CaGa2Si2 in P63/mmc, on the lattice of CaAl2Si2
functional: hybrid DFT (HSE06)
remark: doubtful
DOS within ~0.2 eV of E<sub>F</sub>: 0.174 states/eV per atom